HfO2 (Pca21, #29), Al-H pair (Al_{Hf}–H_{i}) | HSE | binding energy (energy released on pairing) for E_F at midgap: 0.83 eV | binding energy (energy released on pairing) for E_F at the CBM: -0.02 eV | binding energy (energy released on pairing) for neutral pair from neutral constituents: 5.30 eV